Computed values

As8Ga9N (space group #1) by HSE06 with spin-orbit coupling where it matters, over all directions -> conduction-band effective mass 0.08 m₀